La-Pt-Sn compound LaPt₃Sn (P4mm, No. 99), V_La⁰, 30-atom simulation cell by DFT-HSE06 → electronic DOS in a window of about ±0.4 eV centered on the Fermi energy 0.332 states/eV per atom
Co2Cu2Al (I4/mmm) by PBEsol+DMFT → max. long-lived d moment (PM state) 0.480 μB, maximum instantaneous local moment of a d shell 1.423 μB, mass enhancement m*/m 1.908
half-Heusler RuZrSb, Si_Sb, site fraction 1/8 by PBEsol+DMFT → max. long-lived d moment (PM state) 0.151 μB, maximum instantaneous local moment of a d shell 1.458 μB
Al₂Ga₄PAs₅ (R3, No. 146), Sb_P, site fraction 1/4 by MACE-MPA-0+D3(BJ) (machine-learned potential) → energy of substitution 0.82 eV
PtAl₄Si (platinum aluminum silicide) (R-3m, No. 166), (10-10) facet, 3.7 Å slab by optB88-vdW → electronic DOS in a window of about ±0.2 eV centered on the Fermi energy 0.426 states/eV per atom
MnFeAs (manganese iron arsenide) (P-62m, No. 189), (10-10) facet, 16.1 Å slab by DFT-r2SCAN → electronic DOS in a window of about ±0.2 eV centered on the Fermi energy 0.366 states/eV per atom, spin polarization near the Fermi level 30.87 %, maximum local spin moment 3.753 μB
SrGeN2 (I-42d), (110) surface, 6.0 Å film by DFT-HSE06 → specific surface energy 1.09 J m⁻²
Mg₂CdHgTe₄ (magnesium cadmium mercury telluride) (P3m1, No. 156), (11-20) facet, 6.9 Å slab by SOGGA → calculated smallest direct gap 1.813 eV
Sc₅TeSe₅ (P-1, No. 2), Br_Se (site 3 of 3), site fraction 1/15 by optB88-vdW → electronic DOS in a window of about ±0.4 eV centered on the Fermi energy 0.535 states/eV per atom
TaCo2Ni (R-3m), (0001) surface, 6.2 Å film by LDA+SOC → magnetic moment per atom 0.31 μ_B/atom
Hf₃S₂SeTe₃ (Cm, No. 8), V_Te⁰ (site 3 of 3), 27-atom simulation cell by MS0 → electronic DOS in a window of about ±0.4 eV centered on the Fermi energy 0.346 states/eV per atom
ZrFe2 (I41/amd), under -1.5% of biaxial strain in the (001) plane by DFT-r2SCAN → electronic DOS in a window of about ±0.4 eV centered on the Fermi energy 0.590 states/eV per atom, spin polarization near the Fermi level -8.06 %, maximum local spin moment 2.194 μB; vs measured: unstrained ZrFe2 (MgCu2 type, Fd-3m): ordered moment 1.56 μB (for Fe)
CsRbTe3 (Cc), neutral Te vacancy (site 3 of 3), 30-atom cell, from the pure elements by SevenNet-l3i5 (machine-learned potential) → formation energy E_f 0.04 eV
La₈Ge₃AsTe₄ (R-3m, No. 166), V_Te⁰ (site 1 of 2), 32-atom simulation cell by DFT-HSE06 → electronic DOS in a window of about ±0.4 eV centered on the Fermi energy 0.309 states/eV per atom
Sn2SSe3 (P-1), sheet, 2 layers by optB88-vdW → electron affinity 5.49 eV
Ca-Ag-Ga compound CaAg₆Ga₄ (P-6m2, No. 187), Sn_Ga (9-fold site), site fraction 1/12 by r2SCAN+D3(BJ)-ATM → electronic DOS in a window of about ±0.4 eV centered on the Fermi energy 0.336 states/eV per atom
Sn4S3Se4Te (Pm), neutral Sn vacancy (next to 4 S and 2 Se), 24-atom cell by HSE06+D3(BJ) → calculated widest DOS gap near the Fermi level EF 0.683 eV, calculated E_gap (HOMO-LUMO) 0.683 eV
scandium arsenide (P6₃/mmc, No. 194), V_Sc⁰, in the scandium-rich limit, using a cell of 32 atoms by rSCAN (remark: doubtful: it includes the strain energy of another functional's geometry) → formation energy E_f 5.75 eV
V-Cu-Al compound VCuAl, thin (001)-oriented layer, t ≈ 8 Å, outermost Cu atoms replaced with Au by DFT-PBEsol → electron work function 4.99 eV
NbCoGe (niobium cobalt germanide) (Pnma, No. 62), (010) facet, 3.7 Å slab by r2SCAN+rVV10 → electron work function 4.67 eV
Co-Pt-Ni compound CoPt₂Ni₂ (I4mm, No. 107), Co_Ni⁰ (next to 4 Co, 4 Ni and 4 Pt), 25-atom simulation cell by EV93 → electronic DOS in a window of about ±0.4 eV centered on the Fermi energy 1.180 states/eV per atom, spin polarization near the Fermi level -56.56 %, total magnetization of the cell 20.58 μB, maximum local spin moment 1.915 μB
SrRh2Ga2 (Cmme) by r2SCAN+D3(BJ)-ATM → electronic DOS in a window of about ±0.4 eV centered on the Fermi energy 0.384 states/eV per atom
lithium orthoniobate (I-43m, No. 217) by TM → calculated widest DOS gap near the Fermi level EF 4.189 eV, calculated E_gap (HOMO-LUMO) 4.189 eV
Ba₄SSe₃ (R-3m, No. 166) by DFT (LDA) → calculated smallest direct gap 2.398 eV